Computed values

formula & space group & theory & result \\
\hline
C4H6CuN3 & I-42d & r2SCAN+rVV10 & mean Bader effective charge Q_B of Cu 0.66 e; mean Bader effective charge Q_B of C 0.52 e; mean Bader effective charge Q_B of N -1.00 e; mean Bader effective charge Q_B of H 0.04 e \\
SrNiC & P4/nmm & r2SCAN+rVV10 & mean Bader effective charge Q_B of Sr 1.07 e; mean Bader effective charge Q_B of Ni 0.39 e; mean Bader effective charge Q_B of C -1.33 e \\
CaInNpCl6 & P-31c & r2SCAN+U & mean Bader effective charge Q_B of Ca 1.60 e; mean Bader effective charge Q_B of In 0.85 e; mean Bader effective charge Q_B of Np 2.12 e; mean Bader effective charge Q_B of Cl -0.76 e \\
orthorhombic Y₂Sn & No. 62 & r²SCAN & mean Bader effective charge Q_B of Y 1.14 e; mean Bader effective charge Q_B of Sn -2.29 e \\
monoclinic Ti₅NbO₁₂ & No. 12 & r2SCAN+U & mean Bader effective charge Q_B of Ti 2.37 e; mean Bader effective charge Q_B of Nb 2.85 e; mean Bader effective charge Q_B of O -1.23 e \\
orthorhombic Mn₂Pd₃In & No. 65 & r²SCAN & mean Bader effective charge Q_B of Mn 0.79 e; mean Bader effective charge Q_B of Pd -0.71 e; mean Bader effective charge Q_B of In 0.54 e \\
HoWO4Br & P-1 & r²SCAN & mean Bader effective charge Q_B of Ho 2.26 e; mean Bader effective charge Q_B of W 3.01 e; mean Bader effective charge Q_B of O -1.14 e; mean Bader effective charge Q_B of Br -0.70 e \\
Zr3Au2Zn & P4/mmm & r²SCAN & mean Bader effective charge Q_B of Zr 1.42 e; mean Bader effective charge Q_B of Au -1.62 e; mean Bader effective charge Q_B of Zn -1.02 e \\
trigonal Mg₂PdAl₆ & No. 164 & r²SCAN & mean Bader effective charge Q_B of Mg 1.57 e; mean Bader effective charge Q_B of Pd -3.44 e; mean Bader effective charge Q_B of Al 0.05 e \\
tetragonal Ba₂InO₃Br & No. 129 & r²SCAN & mean Bader effective charge Q_B of Ba 1.54 e; mean Bader effective charge Q_B of In 1.85 e; mean Bader effective charge Q_B of O -1.39 e; mean Bader effective charge Q_B of Br -0.77 e \\
monoclinic TlTi₅Se₈ & No. 12 & r²SCAN & mean Bader effective charge Q_B of Tl 0.66 e; mean Bader effective charge Q_B of Ti 1.58 e; mean Bader effective charge Q_B of Se -1.07 e \\
tetragonal Sc₂Mg₂Ir₄B & No. 139 & r²SCAN & mean Bader effective charge Q_B of Sc 1.67 e; mean Bader effective charge Q_B of Mg 1.60 e; mean Bader effective charge Q_B of Ir -1.60 e; mean Bader effective charge Q_B of B -0.13 e \\
Ca6MgNi2 & Immm & r²SCAN & mean Bader effective charge Q_B of Mg -1.98 e; mean Bader effective charge Q_B of Ni -1.99 e \\
orthorhombic Mn₅Co₆As & No. 71 & r²SCAN & mean Bader effective charge Q_B of Mn 0.51 e; mean Bader effective charge Q_B of Co -0.36 e; mean Bader effective charge Q_B of As -0.41 e \\
trigonal Rb₃Cr₂SnBr₉ & No. 164 & r2SCAN+U+rVV10 & mean Bader effective charge Q_B of Rb 0.88 e; mean Bader effective charge Q_B of Cr 1.24 e; mean Bader effective charge Q_B of Sn 1.23 e; mean Bader effective charge Q_B of Br -0.71 e \\
monoclinic AgCd₃Br₈ & No. 12 & r2SCAN+rVV10 & mean Bader effective charge Q_B of Ag 0.67 e; mean Bader effective charge Q_B of Cd 1.08 e; mean Bader effective charge Q_B of Br -0.49 e \\
tetragonal Zr₅Ge₄ & No. 92 & r²SCAN & mean Bader effective charge Q_B of Zr 1.30 e; mean Bader effective charge Q_B of Ge -1.62 e \\
triclinic YbSe₄Br₆ & No. 2 & r2SCAN+rVV10 & mean Bader effective charge Q_B of Yb 1.86 e; mean Bader effective charge Q_B of Se 0.31 e; mean Bader effective charge Q_B of Br -0.52 e \\
tetragonal Yb₂Pd₂In & No. 127 & r²SCAN & mean Bader effective charge Q_B of Yb 1.38 e; mean Bader effective charge Q_B of Pd -1.23 e; mean Bader effective charge Q_B of In -0.29 e \\
tetragonal Sr₂Ir₃AgGe₄ & No. 115 & r²SCAN & mean Bader effective charge Q_B of Sr 1.41 e; mean Bader effective charge Q_B of Ir -1.12 e; mean Bader effective charge Q_B of Ag -0.19 e; mean Bader effective charge Q_B of Ge 0.19 e \\
monoclinic fluorophenol (C₆H₅OF) & No. 4 & r2SCAN+rVV10 & mean Bader effective charge Q_B of C 0.16 e; mean Bader effective charge Q_B of H 0.19 e; mean Bader effective charge Q_B of O -1.21 e; mean Bader effective charge Q_B of F -0.70 e \\
trigonal BaSrPd₂P₂ & No. 164 & r²SCAN & mean Bader effective charge Q_B of Ba 1.31 e; mean Bader effective charge Q_B of Sr 1.44 e; mean Bader effective charge Q_B of Pd -0.49 e; mean Bader effective charge Q_B of P -0.89 e \\
C22H16Cl4CuS18 & P-1 & r2SCAN+rVV10 & mean Bader effective charge Q_B of Cu 0.96 e; mean Bader effective charge Q_B of C -0.27 e; mean Bader effective charge Q_B of H 0.11 e; mean Bader effective charge Q_B of S 0.32 e; mean Bader effective charge Q_B of Cl -0.64 e \\
monoclinic KNaAgSb & No. 11 & r2SCAN+rVV10 & mean Bader effective charge Q_B of K 0.74 e; mean Bader effective charge Q_B of Na 0.81 e; mean Bader effective charge Q_B of Ag -0.32 e; mean Bader effective charge Q_B of Sb -1.23 e \\